{"compound": "Sc2PtSn", "space_group": "P21/m, No. 11", "system": "(010)-oriented surface, 8.8 Å thick film", "method": "PET-MAD-S 1.6 (machine-learned potential)", "surface energy [J/m2]": 1.39}
{"compound": "HfTi3C2N2", "space_group": "P4mm", "system": "(110) surface, 8.7 Å film", "method": "SevenNet-l3i5 (machine-learned potential)", "surface energy [J/m2]": 1.48}
{"compound": "Ta3WRu2", "space_group": "P4/mmm, No. 123", "system": "(101)-oriented surface, 12.0 Å thick film", "method": "HISS", "remark": "doubtful: it includes the strain energy of another functional's geometry", "surface energy [J/m2]": 3.57}
{"compound": "YNi4P2", "space_group": "P42/mnm", "system": "(001) surface, 3.6 Å film", "method": "DFT-r2SCAN", "surface energy [J/m2]": 1.80}